DFT results

Formula  Case  Functional  Remark  Binding energy (positive if bound) relative to 2 separate atoms of interstitial H 5.7 Å into the amorphous Si3N4 (Fermi level at the VBM of Al0.25Ga0.75N) [eV]  Binding energy (positive if bound) relative to 2 separate atoms of interstitial H 5.7 Å into the amorphous Si3N4 (Fermi level at the CBM of Al0.25Ga0.75N) [eV]
V_N + 2H defect close to the interface of Si3N4 on the polar faces of Al0.25Ga0.75N  1.2 Å into amorphous Si3N4 from interface 1 (metal-polar Al0.25Ga0.75N(0001)/Si3N4)  DFT-r2SCAN  one site in one model; the defect moves or rebonds away from this site; not checked against measurements  -1.19  -1.37